## the reaction CH3NC(CH3)NC* → CH2NC(CH3)NC* + H* on Rh(111)
rev-vdW-DF2 results
C-H distance in the transition state (breaking bond): 1.51 Å
magnitude of the transition state's imaginary frequency (rigid slab): 896 cm-1
net Bader charge on the adsorbate in the transition state: -0.42 e
zero-point correction to the forward barrier: -0.15 eV